| crystal | space group | system | functional | remark | result | observed |
|---|---|---|---|---|---|---|
| ZrICl | C2/m, #12 | 2D slab, 1L | HISS | - | ionization energy 4.71 eV | - |
| (101̄0) Mg₃Y₃CuZn₂ surface | P6̄2m, #189 | 19.2-Å-thick slab | HSE06 | - | work function 3.05 eV | - |
| (112̄0) Ge₅S₂Se₂Te surface | R3m, #160 | 5.9-Å-thick slab | PBEsol | - | electron affinity 4.25 eV | - |
| Nb₃AsTe₃ | P6₃/m, #176 | - | r2SCAN | - | density of states within about 0.4 eV of the Fermi level 0.412 states/eV per atom | - |
| EuAu2Ge2 | I4/mmm | neutral Eu vacancy, 25-atom cell, from the pure elements | PET-OMat-S (machine-learned potential) | - | formation energy 3.22 eV | - |
| Ru7CuAl6 | P4/mmm | - | PET-OMat-S (machine-learned potential) | - | elastic constant C44 127.0 GPa; Poisson's ratio (Hill average) 0.299 | - |
| CoPtNi3Al3 | P4mm | (110) surface, 10.0 Å film | LDA | - | density of states within about 0.2 eV of the Fermi level 0.662 states/eV per atom | - |
| La₄SnPTe₂ | P2/m, #10 | - | r2SCAN | - | density of states within about 0.4 eV of the Fermi level 0.344 states/eV per atom | - |
| BaFe₂Ga₅ | C2/m, #12 | - | PET-OMat-S (machine-learned potential) | - | volume 19.5 Å³/atom | - |
| (101) Zr₈Au surface | I4/mmm, #139 | 11.6-Å-thick slab | HISS | doubtful: it includes the strain energy of another functional's geometry | surface energy 1.79 J/m2 | - |
| Ta₄Nb₂C₅ | C2/m, #12 | - | HSE06 | - | calculated band gap 0.00 eV | - |
| ordered Sn₀.₃₇₅Ge₀.₂₅Si₀.₃₇₅ | P3m1, #156 | neutral silicon-on-germanium antisite (next to 4 Si), supercell size: 32 atoms, reference: pure elements | LDA | doubtful: it includes the strain energy of another functional's geometry | formation energy 0.09 eV | - |
| Sr₂NiO₃Cl | - | (100) surface slab, slab thickness of about 8 Å | LDA | - | work function 4.65 eV | - |
| corundum-type In2O3 | R-3c | V substituting for In, 1 in 16 | DSH | - | net spin moment of the cell 2 μB; largest spin moment on one atom 1.891 μB | - |
| Zr2V3Al | R-3m | Zn substituting for Al, 1 in 4 | HSE06 | doubtful: the cell isn't fully relaxed | substitution energy 0.64 eV | - |
| Ti₆Co₂NiPd₃ | Cmmm, #65 | - | PBEsol | - | elastic Debye temperature 349.7 K | - |
| β-arsenic telluride | R3̄m, #166 | - | MN12-SX | - | calculated widest gap near the Fermi level 0.580 eV; calculated gap between filled and empty levels 0.580 eV | As2Te3 (C2/m): band gap 1.0 eV (298 K) |
| Ti2TaNb8 | C2/m | (001) surface, 12.3 Å film | PBEsol | - | surface energy 2.47 J/m2 | - |
| Ga8AsSb7 | Amm2 | neutral As-on-Sb antisite (site 1 of 4), 32-atom cell, from the pure elements | LDA | doubtful: it includes the strain energy of another functional's geometry | formation energy -0.04 eV | - |
| Ti₆C₂O | P4₂/mnm, #136 | boron dopant on a carbon site, 25% B substitution | LDA | - | density of states within about 0.4 eV of the Fermi level 0.636 states/eV per atom | - |
| Sc₄NiCu₂Ga | R3̄m, #166 | neutral nickel-on-gallium antisite, supercell size: 32 atoms, reference: pure elements | PBEsol | - | formation energy 0.38 eV | - |
| LaPtPdGa2 | P4/nmm | (100) surface, 6.5 Å film | r2SCAN | - | calculated band gap 0.00 eV | - |
| TiNi5Cu2 | I4/mmm | (100) surface, 3.6 Å film | LDA | doubtful: it includes the strain energy of another functional's geometry | surface energy 2.95 J/m2 | - |
| rock-salt ThC | Fm-3m | (001) surface, 10.6 Å film | r2SCAN | - | density of states within about 0.2 eV of the Fermi level 0.293 states/eV per atom | - |